Computed values

At the optB88-vdW//rev-vdW-DF2 level, the reaction CH3CH(CH3)OH* → CH3C(CH3)OH* + H* on Ru(0001) precovered with 1.3 dmpd per nm² (1.59 nm² cell, dmpd: 2,4-dimethylpentadienyl) (remark: the same calculation in rev-vdW-DF2 missed its lab check on clean surfaces' barriers; any barrier to entering the layer is left out) shows a transition-state level on the energy profile, with the gas-phase reactant as zero of 0.08 eV.
According to r2SCAN+rVV10//rev-vdW-DF2, the reaction MoH2Cp2* → MoHCp2* + H* on Mo(110) (remark: the same calculation in rev-vdW-DF2 missed its lab check; it probably has a faster way to split) has a transition-state level on the energy profile, with the gas-phase reactant as zero of -4.88 eV.
According to r2SCAN+rVV10//rev-vdW-DF2, the reaction TiBr4* → TiBr3* + Br* on Al-terminated Al3Ti(110) precovered with 7.1 CH3 per nm² (1.4 nm² cell) (remark: the same calculation in rev-vdW-DF2 missed its lab check on clean surfaces' barriers; the layer has a lower arrangement that the search missed; the search may have missed a lower arrangement of the layer; the layer is metastable; getting through the layer probably has a higher barrier) has a transition-state level on the energy profile, with the gas-phase reactant as zero of 0.56 eV.
At the RPBE//rev-vdW-DF2 level, the reaction Rh(cod)(Cp)* → Rh(cod)* + (Cp)* on Rh(211) precovered with 1.1 (Cp) per nm² (1.78 nm² cell, cod: 1,5-cyclooctadiene) shows a transition-state level on the energy profile, with the gas-phase reactant as zero of 1.51 eV and a ΔEa,app (covered − clean), with gas-phase reference states of 1.24 eV.
According to RPBE//rev-vdW-DF2, the formation of NH2NH* and H* from N2H4* on the Ir(211) slab with Cp preadsorbed at a surface density of 1.6 nm⁻² (supercell area of 1.82 nm²) (remark: any barrier to entering the layer is left out) has a transition-state level on the energy profile, with the gas-phase reactant as zero of -0.04 eV.
At the optB88-vdW//rev-vdW-DF2 level, the splitting of surface-bound MoBr4 into adsorbed MoBr3 and one bromine adatom on the silicon-terminated (110) face of Mo3Si precovered with 5.9 iodine atoms per square nanometer (supercell area of 1.35 nm²) (remark: the same calculation in rev-vdW-DF2 missed its lab check on clean surfaces' barriers; any barrier to entering the layer is left out) shows a transition-state level on the energy profile, with the gas-phase reactant as zero of 0.01 eV.
According to rev-vdW-DF2, the dissociation of adsorbed SiH3N(CH3)2 into adsorbed SiH2N(CH3)2 and H on Cl-covered, Si-terminated tetragonal MoSi2(112) (8.1 Cl nm⁻²) (supercell area of 1.24 nm²) (remark: this method missed its lab check on clean surfaces' barriers; the layer has a lower arrangement that the search missed; the saddle has no imaginary mode on a rigid slab; the surface itself rearranges; may include a further rebuilding of the surface) has a transition-state level on the energy profile, with the gas-phase reactant as zero of 0.98 eV.
At the optB88-vdW//rev-vdW-DF2 level, Al(C2H5)3* → Al(C2H5)2* + C2H5* on C2H5-precovered (3.2 nm⁻²) Al/Ni-terminated NiAl(110) (supercell area of 0.94 nm²) (remark: the same calculation in rev-vdW-DF2 missed its lab check on clean surfaces' barriers; the saddle has no imaginary mode on a rigid slab; any barrier to entering the layer is left out) shows a transition-state level on the energy profile, with the gas-phase reactant as zero of -0.88 eV.
At the rev-vdW-DF2 level, the reaction SiH3Cl* → SiH2Cl* + H* on Si-terminated NbSi2(10-12) precovered with 7.8 CH3 per nm² (supercell area of 1.53 nm²) (remark: this method missed its lab check on clean surfaces' barriers; the surface itself rearranges; the layer rearranges into a higher form than its reference, and a lower one may exist; may include a further rebuilding of the surface; any barrier to entering the layer is left out) shows a transition-state level on the energy profile, with the gas-phase reactant as zero of -0.28 eV.
According to RPBE//rev-vdW-DF2, the elementary step SiH3CH3* → SiH2CH3* + H* on CoSi(100) (Co/Si termination, CH3 precoverage 6.8 nm⁻²) (supercell area of 1.17 nm²) (remark: the layer rearranges into a higher form than its reference, and a lower one may exist; any barrier to entering the layer is left out) has a transition-state level on the energy profile, with the gas-phase reactant as zero of 0.89 eV.
According to r2SCAN+rVV10//rev-vdW-DF2, the reaction Cu(P(CH3)3)(Cp)* → Cu(Cp)* + P(CH3)3* on Al-terminated θ-CuAl2(001) precovered with 21.9 Cu per nm² (supercell area of 1.83 nm²) (remark: the same calculation in rev-vdW-DF2 missed its lab check on clean surfaces' barriers; the layer has a lower arrangement that the search missed; the layer is metastable) has a transition-state level on the energy profile, with the gas-phase reactant as zero of -2.97 eV and a ΔEa,app (covered − clean), with gas-phase reference states of -1.59 eV.
According to r2SCAN+rVV10//rev-vdW-DF2, the reaction Pt(CH2CHCH2)2* → Pt(CH2CHCH2)* + CH2CHCH2* on Si-terminated PtSi(011) (axes b < a < c) precovered with 15.8 Si per nm² (supercell area of 1.58 nm²) (remark: the same calculation in rev-vdW-DF2 missed its lab check on clean surfaces' barriers; the barrier may be far too high, as the path may not begin at the reactant's lowest pose; the surface itself rearranges; the search may have missed a lower arrangement of the layer) has a transition-state level on the energy profile, with the gas-phase reactant as zero of -2.39 eV.
At the RPBE//rev-vdW-DF2 level, the reaction Ni(acac)2* → Ni(CH3C(O)CHC(CH2)O)(acac)* + H* on Ni/Si-terminated NiSi(111) precovered with 2.6 N(CH3)2 per nm² (1.54 nm² cell, acac: acetylacetonate) (remark: a lower path, on which other bonds change too, may exist; only an estimate, as no saddle converged) shows a transition-state level on the energy profile, with the gas-phase reactant as zero of 3.99 eV.
At the RPBE//rev-vdW-DF2 level, the dissociation of adsorbed SiH3CH3 into adsorbed SiH2CH3 and H on F-covered, Si-terminated tetragonal WSi2(112) (16.9 F nm⁻²) (supercell area of 1.24 nm²) (remark: the layer has a lower arrangement that the search missed; the surface itself rearranges; counts from the reactant's rearranged layer; the top may be too high, as its layer is in a higher form than the reactant's; may include a further rebuilding of the surface) shows a transition-state level on the energy profile, with the gas-phase reactant as zero of 2.57 eV.
According to r2SCAN+rVV10//rev-vdW-DF2, the elementary step HI* → H* + I* on the Si-terminated NiSi2(111) surface bearing 6.9 pre-adsorbed I per nm² (supercell area of 1.15 nm²) (remark: the same calculation in rev-vdW-DF2 missed its lab check on clean surfaces' barriers; any barrier to entering the layer is left out) has a transition-state level on the energy profile, with the gas-phase reactant as zero of 0.15 eV.
At the RPBE//rev-vdW-DF2 level, the reaction Rh(CH2CHCH2)(CO)2* → Rh(CH2CCH2)(CO)2* + H* on Si-terminated MnP-type RhSi(011) (axes b < a < c) precovered with 7.6 CH3 per nm² (supercell area of 1.58 nm²) (remark: the barrier may be far too high, as the path may not begin at the reactant's lowest pose; the layer rearranges into a higher form than its reference, and a lower one may exist; the search may have missed a lower arrangement of the layer; the barrier may be too low, as DFT didn't follow the whole path) shows a transition-state level on the energy profile, with the gas-phase reactant as zero of 4.18 eV and a ΔEa,app (covered − clean), with gas-phase reference states of 3.50 eV.